At the LDA (VWN) level, NiRhAs (space group F$\bar{4}$3m, no. 216) shows a density of states N(E) averaged over approximately E$_{F}$ ± 0.2 eV of 0.608 states/eV per atom and an average Fermi velocity of 4.165 10⁵ m/s.
According to DFT (LDA), Be$_{2}$Ta$_{3}$ (space group P4/mbm, no. 127) has a density of states N(E) averaged over approximately E$_{F}$ ± 0.2 eV of 0.828 states/eV per atom.
According to SCAN, CdLaZn$_{4}$ (space group P4/mmm, no. 123) has a density of states N(E) averaged over approximately E$_{F}$ ± 0.2 eV of 0.377 states/eV per atom.
According to DFT-PBEsol, CoIrV (space group P6$_{3}$/mmc, no. 194) (biaxially strained by -0.75% in the (0001) plane) has a density of states N(E) averaged over approximately E$_{F}$ ± 0.2 eV of 0.718 states/eV per atom, a strain energy of 2.956 meV/atom and a mean in-plane stress (negative in compression) of -5.208 GPa.
According to hybrid DFT (HSE06), In$_{4}$Pt$_{3}$ (space group R$\bar{3}$m, no. 166) (lattice parameters set to Rh$_{3}$In$_{4}$ values) has a density of states N(E) averaged over approximately E$_{F}$ ± 0.2 eV of 0.309 states/eV per atom.
According to SOGGA, Ga$_{2}$PdPtSr (space group I$\bar{4}$m2, no. 119) has a density of states N(E) averaged over approximately E$_{F}$ ± 0.2 eV of 0.499 states/eV per atom.
At the DFT-PBEsol level, GaPdRhCa$_{2}$ (space group Imm2, no. 44) shows a density of states N(E) averaged over approximately E$_{F}$ ± 0.2 eV of 0.432 states/eV per atom, a VRH shear modulus G of 32.59 GPa, a VRH Young's modulus of 85.64 GPa, a Poisson's ratio from the Hill-averaged bulk and shear moduli of 0.314, a longitudinal sound speed in the polycrystalline material of 4.533 km/s and a transverse sound velocity v$_{t}$ of the polycrystalline aggregate of 2.360 km/s.
At the r²SCAN-L level, LaScCuSi2 (space group I-4m2) shows a density of states N(E) averaged over approximately E$_{F}$ ± 0.2 eV of 0.530 states/eV per atom.
According to AM05, Ni$_{4}$W (space group I4/m, no. 87) has a density of states N(E) averaged over approximately E$_{F}$ ± 0.2 eV of 0.917 states/eV per atom.
According to DFT-PBEsol, Pt$_{3}$Nb (space group Pm$\bar{3}$m, no. 221) (lattice parameters set to NbCo$_{3}$ values) has a density of states N(E) averaged over approximately E$_{F}$ ± 0.2 eV of 0.942 states/eV per atom and an average Fermi velocity of 3.624 10⁵ m/s.
According to rev-vdW-DF2, MoHfSi$_{2}$C$_{4}$ (space group P3m1, no. 156) (biaxially strained by +1% in the (0001) plane) (remark: doubtful: the average over energy may be far from the value at the Fermi level itself, and can even change the other way) has a density of states N(E) averaged over approximately E$_{F}$ ± 0.2 eV of 0.341 states/eV per atom.
According to optPBE-vdW, ZnCuHfMg (space group F$\bar{4}$3m, no. 216) has a density of states N(E) averaged over approximately E$_{F}$ ± 0.2 eV of 0.416 states/eV per atom, an average Fermi velocity of 6.131 10⁵ m/s, a VRH shear modulus G of 47.92 GPa, a VRH Young's modulus of 123.1 GPa, a second-order elastic constant C$_{11}$ of 133.3 GPa and a second-order elastic constant C$_{12}$ of 75.88 GPa.
According to hybrid DFT (HSE06), Ag$_{2}$LaCaAs$_{2}$ (space group P$\bar{3}$m1, no. 164) (lattice parameters set to CaLaPd$_{2}$As$_{2}$ values) has a density of states N(E) averaged over approximately E$_{F}$ ± 0.2 eV of 0.270 states/eV per atom.
At the vdW-DF2 level, InAu (space group P6$_{3}$/mmc, no. 194) (remark: doubtful: it relaxed to a cell whose proportions differ from the given one's by over 8%) shows a density of states N(E) averaged over approximately E$_{F}$ ± 0.2 eV of 0.446 states/eV per atom and an average Fermi velocity of 8.088 10⁵ m/s.
According to DFT (r2SCAN), WGa (space group Cmcm) has a density of states N(E) averaged over approximately E$_{F}$ ± 0.2 eV of 0.586 states/eV per atom and an average Fermi velocity of 4.973 10⁵ m/s.
According to BEEF-vdW, GaCoFe$_{2}$ (space group F$\bar{4}$3m, no. 216) has a density of states N(E) averaged over approximately E$_{F}$ ± 0.2 eV of 0.893 states/eV per atom, an average Fermi velocity of 2.815 10⁵ m/s, a spin polarization ratio near the Fermi energy of -44.73 % and a maximum local spin moment of 2.581 μ_B.